formula; symmetry; functional; result
Ti2IrPd; P4/mmm; DFT (r2SCAN); "Vzz(Ti) 0.16 ×10²¹ V/m²; titanium electric field gradient (EFG) asymmetry parameter 0.00; Ti quadrupolar coupling magnitude 0.939 MHz; max. NQR freq. (Ti) 0.201 MHz; Vzz(Pd) 1.67 ×10²¹ V/m²; palladium electric field gradient (EFG) asymmetry parameter 0.00"
CaCrRhP2; I-4m2; DFT (r2SCAN); "Vzz(Ca) -1.39 ×10²¹ V/m²; calcium electric field gradient (EFG) asymmetry parameter 0.15; Ca quadrupolar coupling magnitude 1.37 MHz; max. NQR freq. (Ca) 0.294 MHz; Vzz(Cr) 0.76 ×10²¹ V/m²; chromium electric field gradient (EFG) asymmetry parameter 0.56"
Mn2FeGa3; Cmce; DFT (r2SCAN); "Vzz(Fe) -2.39 ×10²¹ V/m²; iron electric field gradient (EFG) asymmetry parameter 0.80"
Cr4Al13Si4; F-43m; DFT (r2SCAN); "Vzz(Cr) -2.31 ×10²¹ V/m²; chromium electric field gradient (EFG) asymmetry parameter 0.00; Cr quadrupolar coupling magnitude 8.38 MHz; max. NQR freq. (Cr) 4.19 MHz; Vzz(Si) -6.47 ×10²¹ V/m²; silicon electric field gradient (EFG) asymmetry parameter 0.00"
ZrTi2O6; Cm; DFT (r2SCAN); "Vzz(Zr) 14.8 ×10²¹ V/m²; zirconium electric field gradient (EFG) asymmetry parameter 0.17; Zr quadrupolar coupling magnitude 63.1 MHz; max. NQR freq. (Zr) 18.8 MHz"
Na2Sc2PaSe6; C2/m; r²SCAN+rVV10; "Vzz(Na) -0.183 ×10²¹ V/m²; sodium electric field gradient (EFG) asymmetry parameter 0.33; Na quadrupolar coupling magnitude 0.459 MHz; max. NQR freq. (Na) 0.234 MHz; Vzz(Sc) 0.32 ×10²¹ V/m²; scandium electric field gradient (EFG) asymmetry parameter 0.31"
NdAl2Ge2; P-3m1; DFT (r2SCAN); "Vzz(Al) -0.33 ×10²¹ V/m²; aluminum electric field gradient (EFG) asymmetry parameter 0.00; Al quadrupolar coupling magnitude 1.18 MHz; max. NQR freq. (Al) 0.354 MHz; Vzz(Ge) -2.07 ×10²¹ V/m²; germanium electric field gradient (EFG) asymmetry parameter 0.00"
Al4Si; I4/m; DFT (r2SCAN); "Vzz(Al) 0.43 ×10²¹ V/m²; aluminum electric field gradient (EFG) asymmetry parameter 0.79; Al quadrupolar coupling magnitude 1.54 MHz; max. NQR freq. (Al) 0.420 MHz; Vzz(Si) -0.44 ×10²¹ V/m²; silicon electric field gradient (EFG) asymmetry parameter 0.00"
Fr2N2Br; C2/m; r²SCAN+rVV10; "Vzz(Br) 1.26 ×10²¹ V/m²; bromine electric field gradient (EFG) asymmetry parameter 0.97; Br quadrupolar coupling magnitude 9.43 MHz; max. NQR freq. (Br) 5.40 MHz"
Sr2ZnSbAs; Cmc21; r²SCAN+rVV10; "Vzz(Zn) 11.5 ×10²¹ V/m²; zinc electric field gradient (EFG) asymmetry parameter 0.19; Zn quadrupolar coupling magnitude 34.1 MHz; max. NQR freq. (Zn) 10.1 MHz; Vzz(Sb) -9.91 ×10²¹ V/m²; antimony electric field gradient (EFG) asymmetry parameter 0.71"
MgSnAsP; I212121; r²SCAN+rVV10; "Vzz(Mg) -0.56 ×10²¹ V/m²; magnesium electric field gradient (EFG) asymmetry parameter 0.22; Mg quadrupolar coupling magnitude 2.70 MHz; max. NQR freq. (Mg) 0.804 MHz; Vzz(Sn) -0.82 ×10²¹ V/m²; tin electric field gradient (EFG) asymmetry parameter 0.42"
BaPt2P3; P21/c; DFT (r2SCAN); "Vzz(Ba) -13.9 ×10²¹ V/m²; barium electric field gradient (EFG) asymmetry parameter 0.33; Ba quadrupolar coupling magnitude 79.1 MHz; max. NQR freq. (Ba) 40.3 MHz"
Rb2PbMgBr6; P21/c; r²SCAN+rVV10; "Vzz(Rb) -1.47 ×10²¹ V/m²; rubidium electric field gradient (EFG) asymmetry parameter 0.54; Rb quadrupolar coupling magnitude 4.74 MHz; max. NQR freq. (Rb) 2.48 MHz; Vzz(Pb) 1.92 ×10²¹ V/m²; lead electric field gradient (EFG) asymmetry parameter 0.89"
Cs4Na2BiAs; P-6m2; r²SCAN+rVV10; "Vzz(Bi) 0.40 ×10²¹ V/m²; bismuth electric field gradient (EFG) asymmetry parameter 0.00; Bi quadrupolar coupling magnitude 4.03 MHz; max. NQR freq. (Bi) 0.672 MHz; Vzz(As) -4.19 ×10²¹ V/m²; arsenic electric field gradient (EFG) asymmetry parameter 0.00"
W3Pt2N; P4132; DFT (r2SCAN); "Vzz(W) -12.6 ×10²¹ V/m²; tungsten electric field gradient (EFG) asymmetry parameter 0.78; Vzz(N) 1.33 ×10²¹ V/m²; nitrogen electric field gradient (EFG) asymmetry parameter 0.00; N quadrupolar coupling magnitude 0.656 MHz; max. NQR freq. (N) 0.492 MHz"
RuSi (ruthenium monosilicide); Immm; DFT (r2SCAN); "Vzz(Ru) -9.75 ×10²¹ V/m²; ruthenium electric field gradient (EFG) asymmetry parameter 0.52; Ru quadrupolar coupling magnitude 108 MHz; max. NQR freq. (Ru) 31.0 MHz; Vzz(Si) -4.69 ×10²¹ V/m²; silicon electric field gradient (EFG) asymmetry parameter 0.21"
K4PaNb3O12; Im-3m; DFT (r2SCAN); "Vzz(K) 1.39 ×10²¹ V/m²; potassium electric field gradient (EFG) asymmetry parameter 0.00; K quadrupolar coupling magnitude 2.02 MHz; max. NQR freq. (K) 1.01 MHz; Vzz(Pa) 0.00 ×10²¹ V/m²; Vzz(Nb) -9.61 ×10²¹ V/m²"
NbFe2B4; Immm; DFT (r2SCAN); "Vzz(Nb) -4.92 ×10²¹ V/m²; niobium electric field gradient (EFG) asymmetry parameter 0.75; Nb quadrupolar coupling magnitude 38.1 MHz; max. NQR freq. (Nb) 6.04 MHz; Vzz(Fe) -5.72 ×10²¹ V/m²; iron electric field gradient (EFG) asymmetry parameter 0.54"
Mg2IrAu; P4/mmm; DFT (r2SCAN); "Vzz(Mg) 0.54 ×10²¹ V/m²; magnesium electric field gradient (EFG) asymmetry parameter 0.00; Mg quadrupolar coupling magnitude 2.61 MHz; max. NQR freq. (Mg) 0.783 MHz"
VPd6Au5; Immm; DFT (r2SCAN); "Vzz(V) -1.26 ×10²¹ V/m²; vanadium electric field gradient (EFG) asymmetry parameter 0.14; V quadrupolar coupling magnitude 1.58 MHz; max. NQR freq. (V) 0.339 MHz"
SrLaCrSnO6; Pc; r²SCAN+U; "Vzz(Sn) 0.85 ×10²¹ V/m²; tin electric field gradient (EFG) asymmetry parameter 0.50"
Hg2PCl2; C2/m; r²SCAN+rVV10; "Vzz(P) 4.26 ×10²¹ V/m²; phosphorus electric field gradient (EFG) asymmetry parameter 0.06"
CuZn2InSe4; I-42m; DFT (r2SCAN); "Vzz(Cu) -0.056 ×10²¹ V/m²; copper electric field gradient (EFG) asymmetry parameter 0.00; Cu quadrupolar coupling magnitude 0.300 MHz; max. NQR freq. (Cu) 0.150 MHz; Vzz(Zn) 0.46 ×10²¹ V/m²; zinc electric field gradient (EFG) asymmetry parameter 0.00"
ZnVO3; Pnma; r²SCAN+U; "Vzz(Zn) -4.52 ×10²¹ V/m²; zinc electric field gradient (EFG) asymmetry parameter 0.23; Zn quadrupolar coupling magnitude 13.3 MHz; max. NQR freq. (Zn) 3.96 MHz; Vzz(V) -1.55 ×10²¹ V/m²; vanadium electric field gradient (EFG) asymmetry parameter 0.59"